Crystal, Symmetry, Functional, Result
tin germanide (Sn3Ge5), P-4m2, DFT (r2SCAN), cell length a 4.253 angstrom; unit-cell edge length c 12.06 angstrom; density 5.473 g/cc; mean nearest-neighbour (NN) spacing 2.593 angstrom; shortest bond length from Ge to its first coordination sphere 2.524 angstrom; distance from Ge to its farthest first-shell neighbor 2.639 angstrom
Ag2SbAlS4, I-4, DFT (r2SCAN), CBM effective mass 0.76 m₀